CdSn2S3 (I4/mmm)
functional: LDA
average DOS within approximately ±0.2 eV of the Fermi level: 0.058 states/eV per atom

HfTaSeTe3 (Pm), -1% biaxial strain in the (001) plane
functional: r²SCAN+rVV10
average DOS within approximately ±0.2 eV of the Fermi level: 0.440 states/eV per atom
ΔE vs. the undeformed cell: 1.921 meV per atom
average in-plane normal stress (+ tensile, − compressive): -1.194 GPa